{"formula": "trigonal tellurium", "sg": "P3121", "case": "(0001) face, 21.8 Å slab", "xc": "r2SCAN+D4", "remark": "doubtful: it includes the strain energy of another functional's geometry", "surface energy [J/m²]": 0.55}
{"formula": "Al4CuPt", "sg": "R-3m", "case": "(11-20) face, 4.1 Å slab", "xc": "PBEsol", "surface energy [J/m²]": 1.49}
{"formula": "B2 AgSc", "sg": "Pm-3m", "case": "(110) face, 12.2 Å slab", "xc": "PET-OMat-S (machine-learned potential)", "surface energy [J/m²]": 1.03}
{"formula": "L21 AlRu2Ti", "case": "(110) face, 6.4 Å slab", "xc": "r²SCAN", "remark": "doubtful: it includes the strain energy of another functional's geometry", "surface energy [J/m²]": 2.53}
{"formula": "Co2Ge2Ni", "sg": "P3m1", "case": "(11-20) face, 3.8 Å slab", "xc": "LDA", "surface energy [J/m²]": 1.74}
{"formula": "SnO2 (tin dioxide)", "sg": "P3121", "case": "(0001) face, 8.5 Å slab", "xc": "PBE", "surface energy [J/m²]": 0.39}
{"formula": "Sc2InN3", "sg": "P-3m1", "case": "(10-10) surface, 11.3 Å film", "xc": "PBEsol", "remark": "doubtful: it includes the strain energy of another functional's geometry", "surface energy [J/m²]": 2.86}
{"formula": "niggliite (PtSn)", "case": "(10-10) face, 10.7 Å slab", "xc": "PET-OMat-S (machine-learned potential)", "surface energy [J/m²]": 0.77}
{"formula": "Ca2Ge2Se3Te3", "sg": "Cm", "case": "(010) face, 7.2 Å slab", "xc": "PBEsol", "surface energy [J/m²]": 0.26}
{"formula": "Co2Fe", "sg": "P-6m2", "case": "(11-20) face, 7.3 Å slab", "xc": "PBEsol", "remark": "doubtful: the cells may differ in a second way, such as a distortion that only some of them made, so their differences needn't come from the stated change", "surface energy [J/m²]": 2.69}
{"formula": "GaN4ScY2", "sg": "Cm", "case": "(010) face, 8.1 Å slab", "xc": "PW91", "remark": "doubtful: it includes the strain energy of another functional's geometry", "surface energy [J/m²]": 2.15}
{"formula": "TiGeO4", "sg": "Cmmm", "case": "(010) surface, 16.3 Å film", "xc": "BLYP", "remark": "doubtful: it includes the strain energy of another functional's geometry", "surface energy [J/m²]": 0.75}
{"formula": "Ti2Ag", "sg": "I4/mmm", "case": "(001) surface, 12.1 Å film", "xc": "PBE", "surface energy [J/m²]": 2.76}
{"formula": "zinc-blende cadmium sulfide", "case": "(110) face, 10.3 Å slab", "xc": "r²SCAN", "surface energy [J/m²]": 0.47}
{"formula": "alpha-PbO2-type germanium dioxide", "case": "(010) face, 10.8 Å slab", "xc": "WC", "remark": "doubtful: it includes the strain energy of another functional's geometry", "surface energy [J/m²]": 1.63}
{"formula": "GaAl5N6", "sg": "P31m", "case": "(10-10) surface, 4.7 Å film", "xc": "LDA", "remark": "doubtful: it includes the strain energy of another functional's geometry", "surface energy [J/m²]": 2.64}
{"formula": "B1 scandium nitride", "case": "(001) face, 11.3 Å slab", "xc": "PET-OMat-S (machine-learned potential)", "surface energy [J/m²]": 1.17}
{"formula": "BaHgO2", "sg": "R-3m", "case": "(11-20) face, 8.4 Å slab", "xc": "PBE", "surface energy [J/m²]": 0.35}
{"formula": "ZnSnN2 (zinc tin nitride)", "sg": "Pca21", "case": "(100) face, 5.9 Å slab", "xc": "PET-MAD-S 1.6 (machine-learned potential)", "surface energy [J/m²]": 1.26}
{"formula": "NiAs2", "sg": "Fm-3m", "case": "(111) surface, 10.0 Å film", "xc": "MACE-MPA-0 (machine-learned potential)", "surface energy [J/m²]": 0.34}
{"formula": "zinc-blende gallium nitride", "sg": "F-43m", "case": "(110) face, 6.4 Å slab", "xc": "PET-OMat-S (machine-learned potential)", "surface energy [J/m²]": 1.72}
{"formula": "NiPtSi", "sg": "I-4m2", "case": "(100) face, 5.8 Å slab", "xc": "PBEsol", "surface energy [J/m²]": 1.70}
{"formula": "PdCu5", "sg": "C2/m", "case": "(100) surface, 6.3 Å film", "xc": "MEAM (force field)", "surface energy [J/m²]": 1.02}
{"formula": "Al2Ga2GeO8", "sg": "C2/m", "case": "(001) face, 22.9 Å slab", "xc": "MS2", "remark": "doubtful: it includes the strain energy of another functional's geometry", "surface energy [J/m²]": 1.52}
{"formula": "geversite (platinum diantimonide)", "case": "(001) face, 6.5 Å slab", "xc": "PBEsol", "surface energy [J/m²]": 0.88}
{"formula": "InGaNAs", "sg": "R3m", "case": "(11-20) surface, 3.8 Å film", "xc": "PET-OMat-S (machine-learned potential)", "surface energy [J/m²]": 0.45}
{"formula": "CdZnSSe", "sg": "P3m1", "case": "(11-20) surface, 4.1 Å film", "xc": "PET-OMAD-S (machine-learned potential)", "surface energy [J/m²]": 0.25}
{"formula": "IrO5W", "sg": "Amm2", "case": "(010) face, 7.8 Å slab", "xc": "PET-OMat-S (machine-learned potential)", "surface energy [J/m²]": 0.60}
{"formula": "SiSe2 (silicon diselenide)", "sg": "I-42d", "case": "(110) face, 10.0 Å slab", "xc": "PBE", "surface energy [J/m²]": 0.45}
{"formula": "Al3CoNi2", "sg": "P21/m", "case": "(010) face, 6.0 Å slab", "xc": "PBEsol", "surface energy [J/m²]": 1.95}
{"formula": "Al2MnMo3", "sg": "P4mm", "case": "(110) face, 8.7 Å slab", "xc": "MACE-MPA-0 (machine-learned potential)", "surface energy [J/m²]": 2.13}
{"formula": "C4HfMo2Zr", "sg": "C2/m", "case": "(010) face, 6.3 Å slab", "xc": "PBE", "remark": "doubtful: it includes the strain energy of another functional's geometry", "surface energy [J/m²]": 2.84}